Calculated properties

TiSnBa₂O₆ [P4mm], initial symmetry Pm | PBEsol | formation energy from the elements: -2.75 eV atom⁻¹
FeBr₂, 2D form | LDA | density of states within about 0.2 eV of the Fermi energy: 1.115 states/eV per atom | spin polarisation near the Fermi level: -100 % | largest local spin magnetic moment μ_spin: 3.319 μ_B
AlGa₂PAs₂ [Imm2], (001)-plane biaxial strain: +1%, cell clamped out of plane | PBE (remark: doubtful) | mean electronic dielectric constant ε∞: 11.82 | zero-frequency electronic refractive index (directional average): 3.438
Mo₄Ta₂NbHf [P4/mmm] | rSCAN | density of states within about 0.2 eV of the Fermi energy: 0.944 states/eV per atom
AgCu2In [F-43m], at 4 GPa | WC | density of states within about 0.2 eV of the Fermi energy: 0.258 states/eV per atom | mean carrier speed at the Fermi energy: 13.14 10⁵ m/s
GaInAs₂ [R-3m], lattice fixed to that of InGaP₂ | PBE | calculated energy gap: 0.00 eV [experiment: Ga0.5In0.5As (alloy): band gap = 0.8 eV (polycrystal, 100 K, direct, n = 5e16 to 2.5e18 cm-3, photoconductivity)]
FeOCl-type TiNBr, -1.5% (001) biaxial strain | LDA | calculated lowest direct band-gap energy E_dir: 0.535 eV
Bi₂Te₃, 2D form, uniaxially strained by +3% along a shortest lattice vector, transverse dimensions unchanged | GLLB-SC | reciprocal of the direction-averaged inverse hole effective mass: 0.385 m_e
Re₂YSiC [Cmcm], +1.5% strain along [100], no Poisson relaxation | PBEsol | average nearest-neighbor distance ⟨dNN⟩: 2.198 Å | shortest C nearest-neighbour distance: 1.934 Å | distance from C to its farthest first-shell neighbor: 1.934 Å
YAl2N3 [P-3m1] | WC | formation energy from the elements: -1.29 eV atom⁻¹
GeSiN₂ [P3m1] | MACE-MPA-0+D3(BJ) (machine-learned potential) | elastic tensor component C11: 255.0 GPa | elastic tensor component C12: 87.97 GPa | elastic tensor component C13: 18.16 GPa | elastic tensor component C33: 65.30 GPa | elastic tensor component C44: -7.09 GPa
TiAl [R-3m] | AM05 | density of states within about 0.2 eV of the Fermi energy: 1.095 states/eV per atom | mean carrier speed at the Fermi energy: 2.945 10⁵ m/s | relative total energy (P-6m2 phase taken as zero): 67.55 meV per atom
PtTi₂TaSi₄ [Pmmm] | PET-OMat-S (machine-learned potential) (remark: without LO-TO splitting) | highest Γ-point phonon frequency: 384 cm^-1
2H-WSSe, -2% (0001) biaxial strain | GFN1-xTB (tight binding) | volume per atom: 17.2 Å³ per atom
HfO₂ [P4₂/nmc], under uniaxial strain of +2% in the [001] direction | PBE | lowest zone-center optical phonon frequency (negative if imaginary): 16.45 cm^-1
Ga₅Pb₃ [C222], lattice fixed to that of Pb₃Sn₅ | LDA (remark: doubtful: a control may not isolate what it is meant to, or may not be quite as described) | density of states within about 0.2 eV of the Fermi energy: 0.543 states/eV per atom